{"formula": "triclinic LaBN2", "sg": "P-1", "case": "start: r²SCAN", "xc": "G0W0@r²SCAN", "excess of the least direct gap over the band gap by G0W0 from r2SCAN [eV]": 0.22}
{"formula": "spinel tin nitride", "sg": "Fd-3m", "case": "start: r²SCAN", "xc": "G0W0@r²SCAN", "excess of the least direct gap over the band gap by G0W0 from r2SCAN [eV]": 0.00}